Simulation summary

At the r2SCAN+rVV10 level, Cs2Tl2IrO4 [C2/m] shows a total magnetic moment per atom of 0.0 μ_B/atom. At the r²SCAN level, Sc2TaMn5B2 [P4/mbm] shows a total magnetic moment per atom of 1.0 μ_B/atom. According to r²SCAN, Gd2Sc2Ga2O [I4/mmm] has a total magnetic moment per atom of 0.0 μ_B/atom. At the r²SCAN level, Zr5Cu4Zn [P4/mmm] shows a total magnetic moment per atom of 0.3 μ_B/atom. At the r²SCAN level, Co3Ni [P4/mmm] shows a total magnetic moment per atom of 1.6 μ_B/atom. According to r2SCAN+rVV10, Rb3CrNp2S6 [C2/m] has a total magnetic moment per atom of 0.0 μ_B/atom. According to r²SCAN, Cu2NiSe2 [Ibam] has a total magnetic moment per atom of 0.0 μ_B/atom. According to r2SCAN+U+rVV10, CsCo2MnBr8 [R-3] has a total magnetic moment per atom of 0.2 μ_B/atom. According to r2SCAN+rVV10, K3Na3ScBr8 [R-3m] has a total magnetic moment per atom of 0.1 μ_B/atom. According to r²SCAN, SrLaSi2 [Amm2] has a total magnetic moment per atom of 0.2 μ_B/atom. According to r²SCAN, Mg3Zr [P4/mmm] has a total magnetic moment per atom of 0.0 μ_B/atom. According to r²SCAN, Ti3TaFe8 [R3m] has a total magnetic moment per atom of 1.2 μ_B/atom. At the r²SCAN level, La2EuPt3Pb3 [Amm2] shows a total magnetic moment per atom of 0.0 μ_B/atom. At the r2SCAN+U level, Na3Fe(AsO4)(BO3) [P21/m] shows a total magnetic moment per atom of 0.0 μ_B/atom. According to r²SCAN, MoCoRh2 [Cmcm] has a total magnetic moment per atom of 0.0 μ_B/atom. According to r²SCAN, VMn3Ir12 [P4/mmm] has a total magnetic moment per atom of 0.2 μ_B/atom. At the r2SCAN+rVV10 level, YbMn2Sb2 [P-3m1] shows a total magnetic moment per atom of 0.0 μ_B/atom. According to r²SCAN, SrCu2(BO3)2 [I-42m] has a total magnetic moment per atom of 0.0 μ_B/atom. According to r2SCAN+rVV10, C18H18Cu3N18Na2O6 [P-1] has a total magnetic moment per atom of 0.0 μ_B/atom. According to r²SCAN, Y3Ni8Cu [R3m] has a total magnetic moment per atom of 0.1 μ_B/atom. According to r2SCAN+U+rVV10, Cs3Cr2Br7 [I4/mmm] has a total magnetic moment per atom of 0.7 μ_B/atom. According to r²SCAN, FeRh6Ga [C2/m] has a total magnetic moment per atom of 0.0 μ_B/atom. At the r²SCAN level, Ni6RuPt [P4/mmm] shows a total magnetic moment per atom of 0.9 μ_B/atom. At the r²SCAN level, V2MoIr [P4/mmm] shows a total magnetic moment per atom of 0.2 μ_B/atom. According to r²SCAN, Ti2Fe2Rh2InAl [P-4m2] has a total magnetic moment per atom of 0.0 μ_B/atom. According to r2SCAN+U, TlFe(PO4)2 [C2/m] has a total magnetic moment per atom of 0.0 μ_B/atom. According to r²SCAN, Fe5Zn4 [I4/mmm] has a total magnetic moment per atom of 1.4 μ_B/atom. According to r2SCAN+U, La2NiRhO6 [C2/m] has a total magnetic moment per atom of 0.3 μ_B/atom. According to r²SCAN, AlB12C2 [Cm] has a total magnetic moment per atom of 0.0 μ_B/atom. According to r²SCAN, MnFeAlSi [I-4m2] has a total magnetic moment per atom of 0.0 μ_B/atom. According to r²SCAN, EuY2Cu2Al7 [R-3m] has a total magnetic moment per atom of 0.0 μ_B/atom. According to r2SCAN+U, AcFeTcO6 [P312] has a total magnetic moment per atom of 0.0 μ_B/atom.